Relaxed structures from a DFT study of H2 adsorbed on Rh(111) precovered with 4.0 CHC per nm²

They can include metastable forms and reference structures, such as a clean host or a free molecule. Learned potentials proposed many of the starting structures, and made any amorphous part.

A slab (C8H6Rh64), relaxed in rev-vdW-DF2 with the first 32 atoms held:
78
Lattice="10.7803 0 0 -5.3901 9.336 0 0 0 22.5" pbc="T T F"
Rh 0 1.556 6
Rh 2.695 1.556 6
Rh 5.39 1.556 6
Rh 8.085 1.556 6
Rh -1.347 3.89 6
Rh 1.347 3.89 6
Rh 4.043 3.89 6
Rh 6.738 3.89 6
Rh -2.695 6.224 6
Rh 0 6.224 6
Rh 2.695 6.224 6
Rh 5.39 6.224 6
Rh -4.043 8.558 6
Rh -1.348 8.558 6
Rh 1.348 8.558 6
Rh 4.043 8.558 6
Rh 1.347 0.778 8.2
Rh 4.043 0.778 8.2
Rh 6.738 0.778 8.2
Rh 9.433 0.778 8.2
Rh 0 3.112 8.2
Rh 2.695 3.112 8.2
Rh 5.39 3.112 8.2
Rh 8.085 3.112 8.2
Rh -1.347 5.446 8.2
Rh 1.347 5.446 8.2
Rh 4.043 5.446 8.2
Rh 6.738 5.446 8.2
Rh -2.695 7.78 8.2
Rh 0 7.78 8.2
Rh 2.695 7.78 8.2
Rh 5.39 7.78 8.2
Rh -4.04 7.002 10.332
Rh -2.692 9.334 10.346
Rh 5.387 0.014 10.358
Rh 8.085 0.02 10.392
Rh 10.765 0.015 10.374
Rh 4.046 2.321 10.351
Rh 6.721 2.324 10.359
Rh -1.349 2.355 10.393
Rh 1.346 2.351 10.374
Rh -2.682 4.67 10.384
Rh 0.002 4.666 10.399
Rh 2.684 4.659 10.362
Rh 5.404 4.658 10.379
Rh -1.343 6.995 10.382
Rh 1.328 7 10.368
Rh 4.03 7.012 10.36
Rh 2.653 1.538 12.519
Rh 4.027 3.941 12.536
Rh 2.672 6.221 12.536
Rh -1.404 8.543 12.529
Rh 8.114 1.518 12.6
Rh -0.015 1.59 12.644
Rh -1.339 3.94 12.622
Rh 6.721 3.912 12.571
Rh 5.308 6.184 12.552
Rh 1.416 8.514 12.555
Rh 4.051 8.539 12.627
Rh -4.055 8.65 12.563
Rh 1.373 3.904 12.727
Rh -2.699 6.231 12.659
Rh -0.015 6.252 12.694
Rh 5.274 1.507 13.463
C 6.715 7.013 13.772
C -0.053 8.932 13.939
C 6.896 2.422 13.972
C 3.623 2.501 13.96
C 8.056 3.147 14.124
C 5.534 7.668 14.108
H 0.218 2.114 14.245
C 2.802 3.591 14.232
C 0.374 7.641 14.213
H -0.118 1.269 14.307
H 8.516 3.471 15.066
H 5.137 7.887 15.104
H 2.717 4.168 15.16
H 0.724 7.232 15.168

A slab (C8H6Rh64), relaxed in rev-vdW-DF2 with the first 32 atoms held:
78
Lattice="10.7803 0 0 -5.3901 9.336 0 0 0 22.5" pbc="T T F"
Rh 0 1.556 6
Rh 2.695 1.556 6
Rh 5.39 1.556 6
Rh 8.085 1.556 6
Rh -1.347 3.89 6
Rh 1.347 3.89 6
Rh 4.043 3.89 6
Rh 6.738 3.89 6
Rh -2.695 6.224 6
Rh 0 6.224 6
Rh 2.695 6.224 6
Rh 5.39 6.224 6
Rh -4.043 8.558 6
Rh -1.348 8.558 6
Rh 1.348 8.558 6
Rh 4.043 8.558 6
Rh 1.347 0.778 8.2
Rh 4.043 0.778 8.2
Rh 6.738 0.778 8.2
Rh 9.433 0.778 8.2
Rh 0 3.112 8.2
Rh 2.695 3.112 8.2
Rh 5.39 3.112 8.2
Rh 8.085 3.112 8.2
Rh -1.347 5.446 8.2
Rh 1.347 5.446 8.2
Rh 4.043 5.446 8.2
Rh 6.738 5.446 8.2
Rh -2.695 7.78 8.2
Rh 0 7.78 8.2
Rh 2.695 7.78 8.2
Rh 5.39 7.78 8.2
Rh 2.7 0.005 10.346
Rh 4.031 7.004 10.336
Rh 0.003 0.013 10.378
Rh 5.388 0.014 10.356
Rh 8.083 0.018 10.391
Rh -1.346 2.346 10.382
Rh 4.042 2.324 10.357
Rh 6.717 2.321 10.36
Rh 1.346 2.354 10.377
Rh -2.683 4.656 10.359
Rh 0.008 4.666 10.396
Rh 2.688 4.675 10.389
Rh 5.397 4.657 10.379
Rh -4.039 7.011 10.356
Rh -1.326 6.996 10.365
Rh 1.347 6.998 10.383
Rh 2.605 1.5 12.526
Rh 4.037 3.928 12.534
Rh -2.677 6.216 12.534
Rh -1.458 8.507 12.542
Rh 1.362 8.543 12.537
Rh 8.085 1.557 12.6
Rh -1.329 3.943 12.6
Rh 6.735 3.925 12.578
Rh 5.476 6.177 12.554
Rh -4.073 8.537 12.623
Rh 4.03 8.648 12.565
Rh -0.017 1.592 12.656
Rh 1.384 3.905 12.7
Rh 2.704 6.237 12.669
Rh 0.002 6.253 12.698
Rh 5.252 1.499 13.452
C 4.086 7.022 13.777
C 3.607 2.476 13.937
C -0.101 8.933 13.936
C 6.853 2.43 13.995
C 8.027 3.132 14.132
C 5.271 7.675 14.102
C 2.783 3.555 14.218
C 0.356 7.654 14.208
H -0.059 1.259 14.317
H 0.149 2.143 14.252
H 8.53 3.438 15.055
H 5.675 7.891 15.097
H 2.69 4.122 15.151
H 0.751 7.262 15.153

A slab (C8H6Rh64), relaxed in rev-vdW-DF2 with the first 32 atoms held:
78
Lattice="10.7803 0 0 -5.3901 9.336 0 0 0 22.5" pbc="T T F"
Rh 0 1.556 6
Rh 2.695 1.556 6
Rh 5.39 1.556 6
Rh 8.085 1.556 6
Rh -1.347 3.89 6
Rh 1.347 3.89 6
Rh 4.043 3.89 6
Rh 6.738 3.89 6
Rh -2.695 6.224 6
Rh 0 6.224 6
Rh 2.695 6.224 6
Rh 5.39 6.224 6
Rh -4.043 8.558 6
Rh -1.348 8.558 6
Rh 1.348 8.558 6
Rh 4.043 8.558 6
Rh 1.347 0.778 8.2
Rh 4.043 0.778 8.2
Rh 6.738 0.778 8.2
Rh 9.433 0.778 8.2
Rh 0 3.112 8.2
Rh 2.695 3.112 8.2
Rh 5.39 3.112 8.2
Rh 8.085 3.112 8.2
Rh -1.347 5.446 8.2
Rh 1.347 5.446 8.2
Rh 4.043 5.446 8.2
Rh 6.738 5.446 8.2
Rh -2.695 7.78 8.2
Rh 0 7.78 8.2
Rh 2.695 7.78 8.2
Rh 5.39 7.78 8.2
Rh 2.7 0.004 10.345
Rh 4.033 7.003 10.337
Rh 0.003 0.013 10.37
Rh 5.388 0.013 10.356
Rh 8.085 0.017 10.39
Rh -1.347 2.347 10.379
Rh 4.04 2.324 10.358
Rh 6.72 2.32 10.363
Rh 1.346 2.353 10.376
Rh -2.683 4.654 10.358
Rh 0.009 4.661 10.407
Rh 2.691 4.673 10.386
Rh 5.4 4.654 10.381
Rh -4.039 7.01 10.36
Rh -1.326 6.993 10.365
Rh 1.347 6.995 10.382
Rh 2.607 1.492 12.533
Rh 4.04 3.927 12.534
Rh -2.677 6.211 12.533
Rh -1.461 8.502 12.541
Rh 1.366 8.539 12.534
Rh 8.085 1.548 12.606
Rh -1.341 3.939 12.631
Rh 6.737 3.921 12.581
Rh 5.476 6.176 12.554
Rh -4.075 8.54 12.633
Rh 4.033 8.649 12.57
Rh -0.011 1.55 12.657
Rh 1.408 3.898 12.726
Rh 2.706 6.237 12.664
Rh 0 6.261 12.699
Rh 5.253 1.492 13.436
H 0.023 3.117 13.6
C 4.077 7.023 13.783
C 3.613 2.467 13.939
C -0.1 8.928 13.931
C 6.848 2.419 13.994
C 5.273 7.647 14.111
H 0.049 1.131 14.169
C 8.014 3.121 14.155
C 2.823 3.566 14.233
C 0.366 7.654 14.21
H 8.515 3.406 15.086
H 5.686 7.87 15.1
H 2.743 4.131 15.168
H 0.765 7.265 15.154

A slab (C8H6Rh64), relaxed in rev-vdW-DF2 with the first 32 atoms held:
78
Lattice="10.7803 0 0 -5.3901 9.336 0 0 0 22.5" pbc="T T F"
Rh 0 1.556 6
Rh 2.695 1.556 6
Rh 5.39 1.556 6
Rh 8.085 1.556 6
Rh -1.347 3.89 6
Rh 1.347 3.89 6
Rh 4.043 3.89 6
Rh 6.738 3.89 6
Rh -2.695 6.224 6
Rh 0 6.224 6
Rh 2.695 6.224 6
Rh 5.39 6.224 6
Rh -4.043 8.558 6
Rh -1.348 8.558 6
Rh 1.348 8.558 6
Rh 4.043 8.558 6
Rh 1.347 0.778 8.2
Rh 4.043 0.778 8.2
Rh 6.738 0.778 8.2
Rh 9.433 0.778 8.2
Rh 0 3.112 8.2
Rh 2.695 3.112 8.2
Rh 5.39 3.112 8.2
Rh 8.085 3.112 8.2
Rh -1.347 5.446 8.2
Rh 1.347 5.446 8.2
Rh 4.043 5.446 8.2
Rh 6.738 5.446 8.2
Rh -2.695 7.78 8.2
Rh 0 7.78 8.2
Rh 2.695 7.78 8.2
Rh 5.39 7.78 8.2
Rh -4.04 7.001 10.331
Rh 5.391 0.015 10.358
Rh 8.077 0.015 10.402
Rh 10.768 0.011 10.374
Rh -1.346 2.35 10.387
Rh 1.35 2.344 10.374
Rh 4.049 2.322 10.351
Rh 6.724 2.325 10.358
Rh -2.681 4.668 10.381
Rh 0.006 4.66 10.389
Rh 2.686 4.659 10.356
Rh 5.404 4.658 10.376
Rh -1.345 6.989 10.378
Rh 1.327 7 10.366
Rh 4.031 7.014 10.357
Rh -2.681 9.323 10.364
Rh 2.658 1.541 12.521
Rh 4.018 3.957 12.532
Rh 2.663 6.237 12.531
Rh 8.127 1.529 12.595
Rh -0.006 1.588 12.644
Rh -1.341 3.93 12.622
Rh 6.727 3.939 12.557
Rh -0.009 6.219 12.637
Rh 5.301 6.188 12.55
Rh -1.389 8.536 12.552
Rh 1.422 8.523 12.582
Rh 4.052 8.542 12.634
Rh -4.049 8.651 12.565
Rh 1.369 3.911 12.712
Rh -2.712 6.232 12.658
Rh 5.298 1.588 13.432
C 6.7 7.018 13.774
C 6.928 2.478 13.948
C 0.014 9.06 13.925
C 3.616 2.521 13.955
C 8.104 3.171 14.13
C -0.057 7.702 14.144
C 5.519 7.675 14.108
C 2.787 3.603 14.227
H -0.112 1.245 14.306
H 0.216 2.089 14.255
H 8.543 3.474 15.089
H -0.144 7.199 15.116
H 5.121 7.887 15.106
H 2.693 4.18 15.154

A slab (C8H6Rh64), relaxed in rev-vdW-DF2 with the first 32 atoms held:
78
Lattice="10.7803 0 0 -5.3901 9.336 0 0 0 22.5" pbc="T T F"
Rh 0 1.556 6
Rh 2.695 1.556 6
Rh 5.39 1.556 6
Rh 8.085 1.556 6
Rh -1.347 3.89 6
Rh 1.347 3.89 6
Rh 4.043 3.89 6
Rh 6.738 3.89 6
Rh -2.695 6.224 6
Rh 0 6.224 6
Rh 2.695 6.224 6
Rh 5.39 6.224 6
Rh -4.043 8.558 6
Rh -1.348 8.558 6
Rh 1.348 8.558 6
Rh 4.043 8.558 6
Rh 1.347 0.778 8.2
Rh 4.043 0.778 8.2
Rh 6.738 0.778 8.2
Rh 9.433 0.778 8.2
Rh 0 3.112 8.2
Rh 2.695 3.112 8.2
Rh 5.39 3.112 8.2
Rh 8.085 3.112 8.2
Rh -1.347 5.446 8.2
Rh 1.347 5.446 8.2
Rh 4.043 5.446 8.2
Rh 6.738 5.446 8.2
Rh -2.695 7.78 8.2
Rh 0 7.78 8.2
Rh 2.695 7.78 8.2
Rh 5.39 7.78 8.2
Rh 8.076 0.005 10.349
Rh -4.04 7.001 10.337
Rh 2.704 0.009 10.384
Rh 5.394 0.014 10.358
Rh 10.77 0.007 10.36
Rh 1.351 2.348 10.362
Rh 4.056 2.326 10.353
Rh 6.728 2.324 10.358
Rh -1.352 2.357 10.366
Rh -2.69 4.676 10.388
Rh -0.005 4.671 10.39
Rh 2.684 4.658 10.363
Rh 5.386 4.656 10.385
Rh -1.352 6.994 10.388
Rh 1.325 6.994 10.367
Rh 4.032 7.007 10.36
Rh 8.189 1.492 12.547
Rh -0.001 1.593 12.538
Rh 6.736 3.919 12.534
Rh 2.663 6.206 12.538
Rh -1.374 8.545 12.534
Rh 1.455 8.5 12.548
Rh 2.666 1.552 12.583
Rh 1.296 3.92 12.628
Rh 4.031 3.917 12.585
Rh 5.287 6.17 12.562
Rh 4.066 8.544 12.642
Rh -4.047 8.674 12.561
Rh -1.371 3.891 12.697
Rh -2.732 6.245 12.675
Rh -0.012 6.244 12.698
Rh 5.506 1.489 13.44
C 6.66 7.046 13.769
C 7.144 2.466 13.936
C 0.088 8.919 13.936
C 3.893 2.42 13.976
C 2.704 3.1 14.128
C 5.491 7.728 14.1
C 8.012 3.509 14.208
C -0.381 7.644 14.209
H 2.201 3.38 15.062
H 8.15 4.053 15.15
H -0.785 7.255 15.15
H 5.104 7.96 15.098
H -0.137 1.607 15.552
H -0.016 1.545 16.294

A slab (C8H6Rh64), relaxed in rev-vdW-DF2 with the first 32 atoms held:
78
Lattice="10.7803 0 0 -5.3901 9.336 0 0 0 22.5" pbc="T T F"
Rh 0 1.556 6
Rh 2.695 1.556 6
Rh 5.39 1.556 6
Rh 8.085 1.556 6
Rh -1.347 3.89 6
Rh 1.347 3.89 6
Rh 4.043 3.89 6
Rh 6.738 3.89 6
Rh -2.695 6.224 6
Rh 0 6.224 6
Rh 2.695 6.224 6
Rh 5.39 6.224 6
Rh -4.043 8.558 6
Rh -1.348 8.558 6
Rh 1.348 8.558 6
Rh 4.043 8.558 6
Rh 1.347 0.778 8.2
Rh 4.043 0.778 8.2
Rh 6.738 0.778 8.2
Rh 9.433 0.778 8.2
Rh 0 3.112 8.2
Rh 2.695 3.112 8.2
Rh 5.39 3.112 8.2
Rh 8.085 3.112 8.2
Rh -1.347 5.446 8.2
Rh 1.347 5.446 8.2
Rh 4.043 5.446 8.2
Rh 6.738 5.446 8.2
Rh -2.695 7.78 8.2
Rh 0 7.78 8.2
Rh 2.695 7.78 8.2
Rh 5.39 7.78 8.2
Rh 8.076 0.005 10.349
Rh -4.04 7.001 10.337
Rh 2.704 0.009 10.384
Rh 5.394 0.014 10.358
Rh 10.77 0.007 10.36
Rh 1.351 2.348 10.362
Rh 4.056 2.326 10.353
Rh 6.728 2.324 10.358
Rh -1.352 2.357 10.367
Rh -2.691 4.676 10.388
Rh -0.005 4.671 10.39
Rh 2.684 4.658 10.363
Rh 5.386 4.656 10.385
Rh -1.352 6.994 10.388
Rh 1.325 6.994 10.367
Rh 4.032 7.007 10.36
Rh 8.188 1.492 12.547
Rh -0.001 1.592 12.538
Rh 6.736 3.919 12.534
Rh 2.663 6.206 12.538
Rh -1.374 8.545 12.534
Rh 1.455 8.5 12.548
Rh 2.666 1.552 12.583
Rh 1.296 3.92 12.628
Rh 4.03 3.917 12.586
Rh 5.287 6.17 12.562
Rh 4.066 8.544 12.641
Rh -4.047 8.674 12.56
Rh -1.371 3.89 12.697
Rh -2.732 6.245 12.675
Rh -0.012 6.244 12.698
Rh 5.507 1.49 13.441
C 6.66 7.046 13.768
C 7.145 2.467 13.936
C 0.088 8.919 13.936
C 3.893 2.42 13.977
C 2.703 3.099 14.129
C 5.491 7.728 14.099
C 8.011 3.512 14.209
C -0.381 7.645 14.209
H 2.199 3.377 15.062
H 8.147 4.058 15.149
H -0.786 7.255 15.149
H 5.104 7.96 15.098
H -0.305 1.578 15.522
H -0.178 1.507 16.262

A slab (C8H6Rh64), relaxed in rev-vdW-DF2 with the first 32 atoms held:
78
Lattice="10.7803 0 0 -5.3901 9.336 0 0 0 25" pbc="T T F"
Rh 0 1.556 6
Rh 2.695 1.556 6
Rh 5.39 1.556 6
Rh 8.085 1.556 6
Rh -1.347 3.89 6
Rh 1.347 3.89 6
Rh 4.043 3.89 6
Rh 6.738 3.89 6
Rh -2.695 6.224 6
Rh 0 6.224 6
Rh 2.695 6.224 6
Rh 5.39 6.224 6
Rh -4.043 8.558 6
Rh -1.348 8.558 6
Rh 1.348 8.558 6
Rh 4.043 8.558 6
Rh 1.347 0.778 8.2
Rh 4.043 0.778 8.2
Rh 6.738 0.778 8.2
Rh 9.433 0.778 8.2
Rh 0 3.112 8.2
Rh 2.695 3.112 8.2
Rh 5.39 3.112 8.2
Rh 8.085 3.112 8.2
Rh -1.347 5.446 8.2
Rh 1.347 5.446 8.2
Rh 4.043 5.446 8.2
Rh 6.738 5.446 8.2
Rh -2.695 7.78 8.2
Rh 0 7.78 8.2
Rh 2.695 7.78 8.2
Rh 5.39 7.78 8.2
Rh -4.041 6.999 10.333
Rh 2.708 0 10.361
Rh 5.389 0.014 10.361
Rh 8.078 0.014 10.387
Rh 10.766 0.006 10.357
Rh 4.05 2.324 10.353
Rh 6.719 2.325 10.361
Rh -1.358 2.356 10.372
Rh 1.345 2.353 10.359
Rh -2.687 4.673 10.39
Rh 0 4.672 10.393
Rh 2.686 4.66 10.364
Rh 5.402 4.657 10.383
Rh -1.344 6.992 10.385
Rh 1.329 6.999 10.371
Rh 4.03 7.009 10.36
Rh 2.627 1.538 12.536
Rh -0.007 1.583 12.533
Rh 4.021 3.94 12.543
Rh 2.673 6.216 12.54
Rh -1.407 8.534 12.539
Rh 8.149 1.507 12.591
Rh -1.327 3.912 12.636
Rh 6.727 3.913 12.572
Rh 5.303 6.182 12.558
Rh 1.424 8.509 12.559
Rh 4.057 8.549 12.639
Rh -4.063 8.659 12.56
Rh 1.342 3.881 12.704
Rh -2.713 6.231 12.669
Rh -0.02 6.236 12.679
Rh 5.313 1.515 13.431
C 6.694 7.028 13.776
C 3.669 2.482 13.947
C -0.039 8.954 13.925
C 6.941 2.426 13.95
C 8.108 3.136 14.131
C 5.523 7.706 14.109
C 2.76 3.495 14.211
C 0.319 7.644 14.196
H 8.554 3.444 15.085
H 5.133 7.941 15.104
H 2.582 4.015 15.16
H 0.601 7.21 15.163
H 9.345 1.038 16.556
H 10.092 1.083 16.625

A slab (C8H6Rh64), relaxed in rev-vdW-DF2 with the first 32 atoms held:
78
Lattice="10.7803 0 0 -5.3901 9.336 0 0 0 25" pbc="T T F"
Rh 0 1.556 6
Rh 2.695 1.556 6
Rh 5.39 1.556 6
Rh 8.085 1.556 6
Rh -1.347 3.89 6
Rh 1.347 3.89 6
Rh 4.043 3.89 6
Rh 6.738 3.89 6
Rh -2.695 6.224 6
Rh 0 6.224 6
Rh 2.695 6.224 6
Rh 5.39 6.224 6
Rh -4.043 8.558 6
Rh -1.348 8.558 6
Rh 1.348 8.558 6
Rh 4.043 8.558 6
Rh 1.347 0.778 8.2
Rh 4.043 0.778 8.2
Rh 6.738 0.778 8.2
Rh 9.433 0.778 8.2
Rh 0 3.112 8.2
Rh 2.695 3.112 8.2
Rh 5.39 3.112 8.2
Rh 8.085 3.112 8.2
Rh -1.347 5.446 8.2
Rh 1.347 5.446 8.2
Rh 4.043 5.446 8.2
Rh 6.738 5.446 8.2
Rh -2.695 7.78 8.2
Rh 0 7.78 8.2
Rh 2.695 7.78 8.2
Rh 5.39 7.78 8.2
Rh -4.041 6.999 10.332
Rh 5.389 0.013 10.361
Rh 8.077 0.013 10.388
Rh 10.766 0.006 10.357
Rh 4.05 2.324 10.353
Rh 6.719 2.325 10.361
Rh -1.358 2.355 10.371
Rh 1.345 2.352 10.358
Rh -2.687 4.672 10.39
Rh 0 4.671 10.392
Rh 2.686 4.66 10.364
Rh 5.402 4.657 10.383
Rh -1.344 6.991 10.385
Rh 1.329 6.998 10.371
Rh 4.03 7.009 10.36
Rh -2.681 9.335 10.364
Rh 2.627 1.538 12.537
Rh -0.007 1.582 12.533
Rh 4.02 3.941 12.543
Rh 2.673 6.216 12.54
Rh -1.407 8.533 12.541
Rh 8.151 1.507 12.59
Rh -1.328 3.91 12.637
Rh 6.728 3.915 12.57
Rh 5.303 6.182 12.559
Rh 1.425 8.508 12.561
Rh 4.057 8.548 12.641
Rh -4.063 8.659 12.56
Rh 1.34 3.882 12.7
Rh -2.715 6.231 12.669
Rh -0.02 6.232 12.673
Rh 5.317 1.521 13.425
C 6.693 7.029 13.777
C 6.946 2.428 13.948
C 3.673 2.482 13.944
C -0.036 8.966 13.923
C 8.109 3.144 14.134
C 5.521 7.704 14.11
C 2.755 3.486 14.209
C 0.291 7.648 14.19
H 8.546 3.456 15.091
H 5.133 7.937 15.107
H 2.568 3.998 15.161
H 0.543 7.205 15.161
H 10.21 0.945 16.782
H -0.213 0.729 17.406
